{"compound": "hydrogenated amorphous silicon carbide (a-SiC:H, 42 at.% H, Si40C44H60 cell)", "system": "reaction Si-Si + H2S → Si-SH + H-Si of one molecule with one Si-Si bond, at one 2.21 Å bond picked for a low transition state, with the attacked Si bonded to 1 H, 2 C and 1 Si, and the leaving Si to 3 C and 1 Si at angles of 88°, 100° and 115° to the bond, with the molecule beside it, before it reacts", "method": "r2SCAN+rVV10", "remark": "the glass is a bond-switching model", "distance from the attacked Si to the leaving Si [Å]": 2.21, "distance from the attacked Si to the molecule's S [Å]": 3.72, "distance from the molecule's S to the transferred H [Å]": 1.34, "distance from the leaving Si to the transferred H [Å]": 4.76}